compound & system & theory & remark & C_Q(⁷¹Ga) [MHz] \\
\hline
a-InGaO (In:Ga = 1:5) & Ga atom (bonded to 4 O; 3.68 Å from the defect) at an O vacancy holding one H (charge -1; as H on metal; the missing O was bonded to 1 In and 2 Ga; nearest metals Ga at 1.6 Å, Ga at 2.0 Å, In at 2.2 Å, Ga at 3.3 Å and Ga at 3.3 Å) & HSE06 on r²SCAN geometries & such values missed their lab check; a learned potential made the glass; metals trap two of the electrons, and in HSE06 such forms are almost never as stable as charge +1 & 22.9 \\